Calculated properties

- NbVW2 (F-43m), Mn_V, sublattice concentration 1/8: HISS density of states within about 0.4 eV of the Fermi level 0.647 states/eV per atom
- SrRh6GeAs3 (P-6m2), Sn_As, sublattice concentration 1/9: v2-sregTM density of states within about 0.4 eV of the Fermi level 0.465 states/eV per atom
- Ge5Si3C6 (Cm), P_Ge (site 4 of 5), sublattice concentration 1/15: PBEsol density of states within about 0.4 eV of the Fermi level 0.154 states/eV per atom
- Y2Co2Zn (P4/mbm), Ag_Zn, sublattice concentration 1/6: r2SCAN density of states within about 0.4 eV of the Fermi level 0.889 states/eV per atom
- Sc6GeAs2Te3 (P-1), As_Te (q = 0) (site 2 of 2), 36-atom simulation cell: optB88-vdW density of states within about 0.4 eV of the Fermi level 0.383 states/eV per atom
- CuTaNbSb3 (I212121): WC density of states within about 0.4 eV of the Fermi level 0.561 states/eV per atom
- K4PtP2 (R-3m), Ba_K (6-fold site), sublattice concentration 1/16: AM05 (remark: doubtful: a missing or small moment may come from starting with too little spin, or none) density of states within about 0.4 eV of the Fermi level 0.652 states/eV per atom
- SrMg2Rh2 (I4/mmm), Ca_Mg, 25% Ca doping: HSE06 density of states within about 0.4 eV of the Fermi level 0.314 states/eV per atom
- CaZn4Si3 (P4/mmm), As_Si (5-fold site), 8.33% As doping: HSE06 density of states within about 0.4 eV of the Fermi level 0.139 states/eV per atom
- Ti4TaNb3C8 (C2/m): optB88-vdW density of states within about 0.4 eV of the Fermi level 0.316 states/eV per atom
- MgLa2NbO6 (R-3), Cl_O, sublattice concentration 1/18: HSE03+SOC density of states within about 0.4 eV of the Fermi level 0.217 states/eV per atom
- Ni2Cu13 (P-1): LDA density of states within about 0.4 eV of the Fermi level 0.419 states/eV per atom